DFT results

1. Ruddlesden-Popper phase Sr4Zr3O10, cell relaxed at zero pressure: LDA (remark: not checked against measurements; the Ruddlesden-Popper cell can't hold tilts that may lower it) energy relative to 3 perovskite SrZrO3 + 1 rock-salt SrO 134.5 meV per formula unit